First-principles data

CO2 adsorbed on an α-cristobalite SiO2(101) slab carrying 4.9 F per nm², molecularly adsorbed at 0.61 per nm² | HSE06-D3//r2SCAN+rVV10 (remark: not checked against measurements) | adsorption energy, defined as E(adsorbate/surface) − E(surface) − E(free adsorbate): -0.21 eV
amorphous InGa3Zn2O8 with an amorphous Al2O3 overlayer, O atom (bonded to 3 Al at 1.80 to 2.06 Å; 5.1 Å from the defect's centre; 3.2 Å into the amorphous Al2O3 from the interface) at an O vacancy (charge 0; 1.2 Å into the amorphous Al2O3 from the interface) in a stack | PBEsol ΔSCF on HSE06 geometries (remark: atoms' shifts narrowly missed their lab check; one small model of the interface; includes a wider rearrangement of the stack; atoms move off their sites) | ΔEB(O 1s) relative to the same atom in the defect-free system: 0.50 eV | contribution of initial-state effects to the oxygen 1s XPS shift compared with the same atom without the defect: 0.70 eV | final-state (screening) contribution to the O 1s binding energy shift relative to the same atom in the defect-free structure: -0.20 eV
amorphous Ga2O3, Ga atom (bonded to 4 O; 3.45 Å from the defect) at an O vacancy holding two H (charge 0; as two H on metals; the missing O was bonded to 3 Ga; nearest metals Ga at 1.7 Å, Ga at 2.1 Å, Ga at 2.9 Å, Ga at 3.2 Å and Ga at 3.5 Å) | r2SCAN (remark: such values missed their lab check; a learned potential made the glass) | gallium-71 quadrupolar coupling C_Q: 20.4 MHz | η (EFG): 0.86
amorphous In-Zn oxide (In:Zn = 2:1), In atom (bonded to 4 O; to 5 O without the defect; 2.37 Å from the defect) at an O vacancy (charge +2; the missing O was bonded to 4 In; nearest metals In at 2.4 Å, In at 2.5 Å, In at 2.5 Å, In at 2.7 Å and Zn at 3.5 Å) | HSE06 on r2SCAN geometries (remark: such values missed their lab check, which had only other elements; a learned potential made the glass) | ¹¹⁵In NMR quadrupolar coupling parameter C_Q: 181 MHz
alpha-Al2O3, Al-site Mg adjacent to Al-site Zr, charge -1, spin 1/2, about C1 symmetry, nucleus: O with 3 Al at 1.80 to 1.95 Å and 1 Zr at 2.09 Å, 2.09 Å from the atom with the most spin | r2SCAN on HSE06 geometries | ¹⁷O quadrupole coupling constant: 2.29 MHz | spin-up minus spin-down electron count in the atom's Voronoi cell: 0.067 electrons
In dangling bond (backed by two P and one O) with added OH near the interface of HfO2 on In-terminated InP(001), 1.0 Å inside InP from interface 2, where its bottom cation-terminated (001) surface meets HfO2 | r2SCAN (remark: one site in one model; the site was built around H, so may be tight; a lower structure may be missing; the passivant also bonds to other atoms; its depth differs with its charge; not checked against measurements) | passivation reaction energy (negative if exothermic) exchanging atoms with O2 molecules and H2 molecules at a Fermi level at mid-gap of InP: -2.38 eV | defect passivation reaction energy from H2O evolving 1/2 H2, exothermic negative, EF at midgap of InP: 0.10 eV
O vacancy capturing one H in amorphous In-Ga-O (In:Ga = 2:1), site mean | HSE06 + transition-state theory with r2SCAN prefactors (remark: a learned potential made the glass; not checked against measurements; in r2SCAN it would probably ionise first at some sites) | common logarithm of the jump frequency in s⁻¹, lowest-barrier step from H on a metal to a hydroxyl group, charge +1, 100 °C: -2.0 | common logarithm of the jump frequency in s⁻¹, lowest-barrier step from H on a metal to a hydroxyl group, charge +1, 250 °C: 2.3 | common logarithm of the jump frequency in s⁻¹, lowest-barrier step from H on a metal to a hydroxyl group, charge +1, 400 °C: 4.8
reaction SiH2Cl2* → SiH2Cl* + Cl* on Si-terminated MnP-type RhSi(011) (axes b < a < c) precovered with 4.4 CH2CHCH2 per nm², 1.58 nm² of surface per periodic cell | r2SCAN+rVV10//rev-vdW-DF2 (remark: the same calculation in rev-vdW-DF2 missed its lab check on clean surfaces' barriers; the barrier may be too high, as the path starts above the reactants' lowest state; the layer rearranges into a higher form than its reference, and a lower one may exist) | transition-state energy relative to the adsorbed reactant: 2.51 eV | transition-state energy referenced to the vapour-phase reactant: 2.12 eV
rutile GeO2 in P42/mnm, Au on Ge's site, net spin 1 μB at charge 0 and 2 μB at charge -1 | HISS (remark: this method missed its lab check) | transition level ε(0/-) measured from the VBM: 3.14 eV | transition level ε(0/-) measured down from the CBM: 1.90 eV
HfZrO4 in Pc, Al on Zr's site next to C on O's site, polar orthorhombic phase, Hf and Zr in alternate (001) planes, charge +3, at a 3-fold site of O, C1 symmetry, local vibrational mode: the 2nd highest of 3, an asymmetric O-C-O stretch | PBEsol at r2SCAN's lattice (remark: its lab check passed, but had no case like this) | vibrational frequency in the harmonic approximation: 1261 cm^-1
a-InGaZnO4 obtained at a quenching rate of 270 K ps⁻¹, In atom (neighbours O at 2.11, 2.18, 2.20, 2.21, 2.33 and 2.49 Å; nearest metal Ga at 3.11 Å; 4.25 Å from the defect) at an O vacancy holding one H (charge 0; as H on metal; the missing O was bonded to 2 In and 1 Ga; nearest metals Ga at 1.9 Å, In at 2.3 Å, Zn at 2.7 Å, In at 2.7 Å and In at 3.6 Å) | HSE06 on r2SCAN geometries (remark: a learned potential made the glass; it may ionize in a larger cell; this form is never the stable one in HSE06) | local s spin magnetization inside the PAW sphere: 0.007 electrons | p component of the local spin magnetization in the PAW sphere: 0.002 electrons | local d spin magnetization in the PAW sphere: 0.000 electrons
Al(N(CH3)2)2(Me-amd)* → Al(N(CH3)2)2* + Me-amd* on the Al/Ru-terminated RuAl(110) surface, Me-amd: N,N'-dimethylacetamidinate | rev-vdW-DF2 (remark: this method missed its lab check) | transition-state energy relative to the adsorbed reactant: 0.31 eV | transition-state energy referenced to the vapour-phase reactant: -2.38 eV